With r²SCAN ΔSCF on r²SCAN+rVV10 geometries, we obtain for a surface Ru atom (bonded to 6 Al and 4 Ru, and to O of the adsorbate; level with the adsorbate-free surface's top heavy atom; one of 2 alike) beside adsorbed atomic O on pristine RuAl (110) facet (θ = 1.00 nm⁻²) (remark: its lab check passed, but had no case like this) a Ru 3d5/2 chemical shift referenced to the substrate's own Ru 3d5/2 line of 0.38 eV, a Ru 3d5/2 initial-state shift vs. the substrate line of 0.53 eV and a Ru 3d5/2 core-level shift from the substrate line (final-state part only) of -0.15 eV.